DFT results

compound	symmetry	case	theory	result
MnPt3Al2	Imma	-	r2SCAN	average Mn Bader charge 0.91 e; average Pt Bader charge -1.73 e; average Al Bader charge 2.14 e
ZrNp₂K₃S₆	C2/m	neptunium-237 Mössbauer spectra	r2SCAN+rVV10	Np Mössbauer isomer shift with respect to NpAl₂ 21 mm/s
Ti₂MnMgO₆	R3	-	r2SCAN+U	B/G ratio 2.13; compressional wave velocity 8.21 km/s; sound velocity v_T (shear mode) 4.41 km/s; Debye velocity 4.93 km/s; characteristic Debye temperature Θ 668 K; κ_L,min 2.0 W m-1 K-1
Cr₂PbBaO₈	C2/m	-	HSE06	theoretical min. direct gap 3.54 eV; theoretical electronic band gap E_g with SOC included 3.26 eV; theoretical minimum direct band gap with spin-orbit coupling 3.44 eV